DFT results

AuSnAs [R3m] was studied in evGW0@r2SCAN, where its computed bandgap energy equals 1.27 eV.
Within DFT-HSE06, Zr3O4 [I4/mmm] is found to have a computed bandgap energy of 0.00 eV.
Within DD-RSH-CAM, RbCdYBr6 [P312] is found to have a computed bandgap energy of 6.45 eV.
RbAu [Fm-3m] (on the lattice of CsAu) was studied in GLLB-SC, where its computed bandgap energy equals 5.91 eV.
Within WC, Ba2TiMnO6 [Fm-3m] (remark: not the ground state) is found to have a computed bandgap energy of 0.99 eV.
Within evGW0@r2SCAN, MgHg2ZnTe4 [P3m1] (+3.38% shear strain between [11-20] and [0001]) is found to have a computed bandgap energy of 0.88 eV.
ordered Rb2Se0.5Te0.5 [R-3m] (-3.6% biaxial strain in the (11-20) plane) was studied in DD-RSH-CAM, where its computed bandgap energy equals 3.79 eV.
Zr6PtSb2 [P-62m] (+1.2% biaxial strain in the (11-20) plane) was studied in r2SCAN+SOC, where its computed bandgap energy equals 0.00 eV.